formula; symmetry; case; method; remark; equilibrium Ea for Hf-vacancy-assisted diffusion from the ground-state site, Hf-rich [eV]; activation energy for Hf-vacancy-mediated diffusion at equilibrium under B-rich conditions, referenced to the most stable site [eV]
HfB2; P6/mmm; dissolved Ta, rich limits set by the pure elements or spontaneous vacancies, ignoring other compounds; RPBE on r2SCAN geometries; "the same calculation in r2SCAN missed its lab check; may not be converged with the cell's size; this route is in doubt"; 11.02; 8.09